First-principles data

According to DFT (r2SCAN), W5B4C3 (space group P-6m2) has a density of 13.86 g/cm³, an energy above competing phases of 11 meV/atom, a cohesive energy of 7.56 eV/atom and a states at Fermi level of 0.10 per eV per atom.